Calculations on a Ga atom (bonded to 4 O; 3.07 Å from the defect) at interstitial H (charge -1; as H on metal; nearest metals Zn at 1.6 Å, Zn at 1.8 Å, Ga at 3.1 Å, Ga at 3.1 Å and Zn at 3.3 Å) in amorphous Ga-Zn oxide (Ga:Zn = 1:1) with DFT (r2SCAN) (remark: such values missed their lab check; a learned potential made the glass; usually not the lowest form at this charge; the sign means little, as η is near 1) yield a ⁷¹Ga C_Q of 15.7 MHz and a quadrupolar asymmetry of 0.90.
With DFT (r2SCAN), we obtain for a Ga atom (bonded to 4 O; 3.95 Å from the defect) (the lower in coupling of 2 such) at interstitial H (charge -1; as a hydroxyl; nearest metals Ga at 2.5 Å, In at 2.7 Å, Ga at 3.1 Å, In at 3.2 Å and Ga at 3.2 Å) in amorphous ternary oxide containing indium and gallium in a mole ratio of 1 to 2 (remark: such values missed their lab check; a learned potential made the glass; the structure isn't a minimum in HSE06; metals trap two of the electrons, and in HSE06 such forms are almost never as stable as charge +1; includes a lasting rearrangement of the glass) a ⁷¹Ga C_Q of 13.6 MHz and a quadrupolar asymmetry of 0.65.
With HSE06 on r²SCAN geometries, we obtain for a Ga atom (bonded to 5 O; 3.47 Å from the defect) at an O vacancy holding one H (charge -1; as H on metal; the missing O was bonded to 1 In and 2 Ga; nearest metals Ga at 1.3 Å, Ga at 2.0 Å, In at 2.2 Å, Ga at 3.5 Å and Ga at 3.6 Å) in amorphous ternary oxide containing indium and gallium in a mole ratio of 1 to 5 (remark: such values missed their lab check; a learned potential made the glass; metals trap two of the electrons, and in HSE06 such forms are almost never as stable as charge +1) a ⁷¹Ga C_Q of 11.1 MHz.
With DFT (r2SCAN), we obtain for a Ga atom (neighbours O at 1.81, 1.82, 1.89 and 2.05 Å; nearest metal Zn at 2.81 Å; 2.94 Å from the defect) at an O vacancy (charge +2; the missing O was bonded to 2 Ga and 1 Zn; nearest metals Zn at 2.4 Å, Ga at 2.5 Å, Ga at 2.8 Å, Ga at 2.9 Å and Zn at 3.3 Å) in amorphous ternary oxide containing gallium and zinc in a mole ratio of 2 to 1 (remark: such values missed their lab check; a learned potential made the glass) a ⁷¹Ga C_Q of 33.8 MHz and a quadrupolar asymmetry of 0.66.
With HSE06 on r²SCAN geometries, we obtain for a Ga atom (bonded to 4 O; 2.27 Å from the defect) at an O vacancy (charge +2; the missing O was bonded to 2 Ga and 1 Zn; nearest metals Ga at 1.7 Å, Ga at 2.3 Å, Zn at 2.5 Å, Ga at 3.4 Å and Zn at 3.7 Å) in amorphous oxide with a metal composition of In:Ga:Zn = 2:3:1 (remark: such values missed their lab check; a learned potential made the glass; includes a lasting rearrangement of the glass) a ⁷¹Ga C_Q of -23.1 MHz.
Calculations on a Ga atom (bonded to 4 O; to 5 O without the defect; 2.19 Å from the defect) at an O vacancy (charge 0; the missing O was bonded to 2 Ga and 1 Zn; nearest metals Ga at 1.6 Å, Zn at 1.7 Å, Ga at 2.2 Å, Ga at 2.6 Å and In at 3.3 Å) in amorphous In-Ga-Zn oxide (In:Ga:Zn = 1:4:1) with LAK on r²SCAN geometries (remark: such values missed their lab check; a learned potential made the glass) yield a ⁷¹Ga C_Q of 21.4 MHz.
Calculations on a Ga atom (bonded to 4 O at 1.83 to 1.93 Å) in amorphous Ga2O3 (non-defective cell, melt-quench realization 6) with HSE06 on r²SCAN geometries (remark: such values missed their lab check; a learned potential made the glass) yield a ⁷¹Ga C_Q of 17.4 MHz.
With LAK on r²SCAN geometries, we obtain for a Ga atom (bonded to 4 O; to 5 O without the defect; 2.44 Å from the defect) at an O vacancy (charge +2; the missing O was bonded to 2 Ga and 1 Zn; nearest metals Zn at 2.2 Å, Ga at 2.4 Å, Ga at 2.9 Å, Zn at 3.3 Å and Ga at 3.3 Å) in amorphous ternary oxide containing gallium and zinc in a mole ratio of 5 to 1 (remark: such values missed their lab check; a learned potential made the glass; includes a lasting rearrangement of the glass) a ⁷¹Ga C_Q of 16.1 MHz.
With DFT (r2SCAN), we obtain for a Ga atom (bonded to 4 O; 3.49 Å from the defect) at interstitial H (charge -1; as H on metal; nearest metals Zn at 1.8 Å, In at 1.8 Å, In at 2.7 Å, Zn at 3.3 Å and Zn at 3.3 Å) in amorphous In-Ga-Zn oxide (In:Ga:Zn = 3:2:1) (remark: such values missed their lab check; a learned potential made the glass; usually not the lowest form at this charge) a ⁷¹Ga C_Q of 15.4 MHz and a quadrupolar asymmetry of 0.63.
Calculations on a Ga atom (bonded to 4 O at 1.79 to 1.89 Å) in amorphous Ga-Zn oxide (Ga:Zn = 1:2) (defect-free, quenched sample 5) with DFT (r2SCAN) (remark: such values missed their lab check; a learned potential made the glass; the sign means little, as η is near 1) yield a ⁷¹Ga C_Q of -19.1 MHz and a quadrupolar asymmetry of 0.95.
With DFT (r2SCAN), we obtain for a Ga atom (bonded to 4 O; 3.11 Å from the defect) at interstitial H (charge -1; as H on metal; nearest metals Ga at 1.6 Å, In at 2.1 Å, Ga at 3.0 Å, Ga at 3.1 Å and Ga at 3.4 Å) in amorphous ternary oxide containing indium and gallium in a mole ratio of 2 to 1 (remark: such values missed their lab check; a learned potential made the glass; usually not the lowest form at this charge) a ⁷¹Ga C_Q of -16.6 MHz and a quadrupolar asymmetry of 0.49.